{"formula": "monoclinic hafnium(IV) oxide", "sg": "P21/c", "case": "substitutional Zr on the Hf site complexed with substitutional Ti on the Hf site, charge -2, spin 1, about C1 symmetry, nucleus: Hf with 7 O at 2.05 to 2.25 Å, 4.02 Å from the atom with the most spin", "xc": "r²SCAN on HSE06 geometries", "remark": "hardly checked against measurements for such a metal; the isotropic part lacks core polarization", "A_iso(¹⁷⁷Hf) [MHz]": 2.43, "axial part (A∥ − A_iso)/2 of the ¹⁷⁷Hf hyperfine tensor [MHz]": 0.19}